Simulation summary

| formula | theory | remark | E_form using H2O gas and H2 gas as references [eV] |
|---|---|---|---|
| adsorbed OH on Sc–Si-terminated ScSi(010) (lattice constants ordered c < a < b) | RPBE//rev-vdW-DF2 | the same calculation in rev-vdW-DF2 missed its lab check | -1.49 |